{"compound": "methylated amorphous SiO2 (a model of SiOCH), with 2.8 Si-CH3 and 1.4 OH per nm², carrying the product of O-H* + RuCpEt(CO)2 → O-RuEt(CO)2* + CpH", "system": "H2 adsorbed, 1.45 nm² cell, gas at 10 Pa", "method": "transition-state theory on ωB97M-V//r2SCAN+rVV10", "remark": "not checked against measurements; one patch of a glass that a learned potential made; the adsorbed molecule has a nearly broken bond; the slab may have a lower form", "base-10 logarithm of the equilibrium fractional coverage of the intact adsorbate at 250 °C, without reactions": -7.8}